Computed values

trigonal C2 P2 Ti1 V3 (P3m1, No. 156)
functional: MACE-MPA-0 (machine-learned potential)
K_0: 227 GPa